## orthorhombic BeCd3SeTe3 (space group #38)
DFT (PBEsol) results
calculated smallest direct gap: 0.865 eV

## monoclinic Ag3In2 (space group #12)
r2SCAN meta-GGA results
density of states within about 0.2 eV of the Fermi level: 0.262 states/eV per atom

## hexagonal CoPtCu6 (space group #187)
r2SCAN meta-GGA results
energy of formation: 0.03 eV/atom

## orthorhombic CoPd2 (space group #63)
DFT-LDA results
net moment: 0.85 μB/atom

## tetragonal ordered Hg0.2Mg0.8S (space group #82)
r2SCAN meta-GGA results
median energy of the optical transitions: 7.039 eV

## orthorhombic Al4CO4 (space group #36), [001] axis strained uniaxially by +0.5%
DFT (PBEsol) results
energy relative to the unstrained cell: 0.118 meV/atom
uniaxial stress, positive in tension: 0.747 GPa

## La2AsPO8 (space group I-4), +2% uniaxial strain along [100], other dimensions held
r2SCAN meta-GGA results
energy relative to the unstrained cell: 3.088 meV/atom
uniaxial stress, positive in tension: 4.178 GPa

## trigonal LaZrSbO6 (space group #149)
DFT (PBEsol) results
remark: without LO-TO splitting
top optical phonon: 641 cm-1